First-principles data

With MACE-MPA-0 (machine-learned potential), we obtain for the Co2CuAl3(110) surface (P4/mmm) (6.0 Å slab) a surface energy γ of 1.69 J/m². Calculations on the Hf3NbCN2(010) surface (Imm2) (4.5 Å slab) with PBEsol yield a surface energy γ of 1.75 J/m². With HSE06, we obtain for the (001) surface of MgAu6Zn5 (Immm) (6.6 Å film) (remark: doubtful: it includes the strain energy of another functional's geometry) a surface energy γ of 0.88 J/m². With r2SCAN+SOC, we obtain for the CaHgSn(10-10) surface (P63mc) (16.6 Å slab) (remark: doubtful: it includes the strain energy of another functional's geometry) a surface energy γ of 0.99 J/m². With r2SCAN, we obtain for the (11-20) surface of CdZn2S2Te (P3m1) (8.1 Å film) a surface energy γ of 0.32 J/m². Calculations on the (100) surface of BaMg2AgSi (I4mm) (6.8 Å film) with HSE06 (remark: doubtful: it includes the strain energy of another functional's geometry) yield a surface energy γ of 0.86 J/m². With PBEsol, we obtain for the Pd5CuGa6(010) surface (Cmmm) (6.5 Å slab) a surface energy γ of 0.99 J/m². With PET-OMat-S (machine-learned potential), we obtain for the Y2ZrP3(100) surface (I4/mmm) (9.7 Å slab) a surface energy γ of 1.37 J/m². Calculations on the SnGeBi2Se5(010) surface (Cm) (11.6 Å slab) with PBEsol yield a surface energy γ of 0.21 J/m². Calculations on the ordered Mg0.5Zn0.5S(110) surface (I-42d) (7.8 Å slab) with BLYP (remark: doubtful: it includes the strain energy of another functional's geometry) yield a surface energy γ of 0.45 J/m². With MEAM (force field), we obtain for the (101) surface of TiCo8 (I4/mmm) (9.5 Å film) a surface energy γ of 2.29 J/m². With LDA, we obtain for the MnAuCuAl(110) surface (F-43m) (4.3 Å slab) (remark: doubtful: it includes the strain energy of another functional's geometry) a surface energy γ of 1.84 J/m². Calculations on the Cs2NiPo2(010) surface (Immm) (12.6 Å slab) with r2SCAN yield a surface energy γ of 0.34 J/m². Calculations on the Ir2CoAl4(0001) surface (R-3m) (19.9 Å slab) with SevenNet-l3i5 (machine-learned potential) yield a surface energy γ of 1.14 J/m². Calculations on the Cu2SnS3(010) surface (Imm2) (5.7 Å slab) with r2SCAN yield a surface energy γ of 0.37 J/m². With r2SCAN+SOC, we obtain for the (001) surface of RuPt2 (I4/mmm) (5.8 Å film) a surface energy γ of 1.83 J/m². With PBEsol, we obtain for the ordered Mg0.5Hg0.5Se(100) surface (Pna21) (7.4 Å slab) a surface energy γ of 0.29 J/m². Calculations on the Nb4W5(100) surface (I4/mmm) (14.4 Å slab) with HISS (remark: doubtful: it includes the strain energy of another functional's geometry) yield a surface energy γ of 4.05 J/m². With r2SCAN, we obtain for the NbCoP(10-10) surface (P-62m) (15.6 Å slab) a surface energy γ of 2.68 J/m². Calculations on the CaAuZn3(110) surface (Cmcm) (15.3 Å slab) with r2SCAN yield a surface energy γ of 0.81 J/m². Calculations on the TaRuCoGa(110) surface (F-43m) (8.5 Å slab) with r2SCAN (remark: doubtful) yield a surface energy γ of 2.39 J/m². Calculations on the CdZnSSe(100) surface (Pmn21) (6.1 Å slab) with PBEsol+D3(BJ) (remark: doubtful: it includes the strain energy of another functional's geometry) yield a surface energy γ of 0.68 J/m². Calculations on the V2MnPd8(001) surface (C2/m) (11.7 Å slab) with PBEsol (remark: doubtful) yield a surface energy γ of 2.25 J/m². Calculations on the GeSiC(110) surface (I41md) (14.2 Å slab) with LDA (remark: doubtful: it includes the strain energy of another functional's geometry) yield a surface energy γ of 1.61 J/m².